* Ba4Sn2Bi5 (P2/m): PBEsol compression modulus 36 GPa
* Pd5Pt3Te12 (Pm, monoclinic): PET-OMat-S (machine-learned potential) compression modulus 51 GPa